* Nb<sub>4</sub>LaS<sub>8</sub> (space group P6<sub>3</sub>/mmc, no. 194): r2SCAN calculated bandgap energy 0.0 eV
* WFe<sub>7</sub>Sr<sub>12</sub>O<sub>28</sub> (space group P4mm, no. 99): r2SCAN+U (remark: the magnetic order is undecided) net spin moment 0.6 μB per atom
* La2Sc2SnSiO (space group C2/m), (100) surface: RPBE N adsorption energy (RPBE) -1.14 eV
* In2TeSe (space group R3m): the study of doping limits (r2SCAN+rVV10, against HSE06's band edges) Fermi-level limit for hole doping, measured upward from the top of the valence band -0.60 eV
* AgNi<sub>4</sub>Zr (space group F-43m, no. 216), carbon interstitial: r2SCAN ΔV on adding one C atom 13.9 Å3, change in total magnetic moment of the cell on adding one C atom 0.00 μ_B
* Ba<sub>6</sub>Hf<sub>3</sub>O<sub>14</sub> (space group C2/c, no. 15): HSE06 calculated E<sub>g</sub>^dir 5.14 eV
* Ga<sub>8</sub>P<sub>8</sub>H<sub>3</sub>Cl<sub>3</sub> (space group C2/m, no. 12): r2SCAN+rVV10 mean atomic volume 20 Å³ per atom
* As<sub>2</sub>TeS<sub>2</sub> (space group P2<sub>1</sub>/c, no. 14): r2SCAN+rVV10 K<sub>0</sub> 21 GPa
* Y<sub>9</sub>N<sub>11</sub> (space group P4/mmm, no. 123): r2SCAN shear modulus 41 GPa, E 110 GPa
* tetragonal red lead: HSE06 formation energy from the elements -1.0 eV atom⁻¹ [experiment: formation enthalpy -734.7 kJ/mol (tetragonal, 298 K)]
* carbon dioxide (space group Pnma, no. 62): rev-vdW-DF2 formation energy from the elements -1.3 eV atom⁻¹
* TcLiO<sub>2</sub>F<sub>4</sub> (space group P-42<sub>1</sub>m, no. 113): HSE06 calculated bandgap energy 4.2 eV
* Gd<sub>4</sub>PbSe<sub>3</sub> (space group R-3m, no. 166): r2SCAN+rVV10 shear modulus 32 GPa, E 83 GPa
* TlAlTeO6 (space group P321), (01-11) surface: r2SCAN (remark: may be polar) surface energy per unit area 1.1 J/m²
* MoC (space group Immm), (001) surface, slab: large: r2SCAN H<sub>2</sub>O adsorption energy (r2SCAN) -0.25 eV
* Zr<sub>6</sub>Y<sub>2</sub>BaN<sub>9</sub> (space group C2/m, no. 12): r2SCAN formation energy from the elements -1.8 eV atom⁻¹